| compound | space group | theory | shear modulus [GPa] | Young's modulus [GPa] | Poisson coefficient | density [g/cc] | hydrostatic bulk modulus [GPa] | elastic anisotropy index Aᵁ |
|---|---|---|---|---|---|---|---|---|
| Ba3SrMg4F16 | Cm | DFT (r2SCAN) | 34.0 | 86.8 | 0.28 | 4.39 | 61.5 | 0.72 |
| skutterudite NdRu₄Sb₁₂ | - | DFT (r2SCAN) | 54.2 | 139 | 0.28 | 8.22 | 104 | 0.39 |
| Ca₃Y₃ScSe₈ | R-3m, no. 166 | r2SCAN+rVV10 | 39.1 | 96.5 | 0.23 | 4.61 | 60.4 | 0.81 |
| HfZrTi2P2 | I4mm | DFT (r2SCAN) | 94.1 | 236 | 0.26 | 7.28 | 162 | 0.48 |